Calculated properties

Calculations on the Co-B pair (Co on Cu's site and interstitial B) in copper (Cu) (Fm-3m) (108-site supercell, pair separation 3.06 Å, 3 common host neighbors, B coordinated by 6 Cu) with r²SCAN yield a minimum B-Cu distance of 1.94 angstrom.